First-principles data

* CoMnBaP₂ (space group I4̄m2, #119): HSE06 (remark: without LO-TO splitting) highest phonon wavenumber at q = 0 (without LO–TO splitting) 443 cm-1
* AuCoSr₂P (space group P4/mmm, #123): PBEsol lowest optical-branch frequency at the BZ center (negative for an imaginary mode) -49.53 cm-1